Calculations on Si2H6 adsorbed on bare W(110) (coverage 0.88 per nm², intact) with rev-vdW-DF2 (remark: partly dissociated, with a bond stretched by over 18%; at best metastable, as a reacted form is lower in r2SCAN+rVV10) yield a shortest Si_ads–W_surf bond distance of 2.49 angstrom.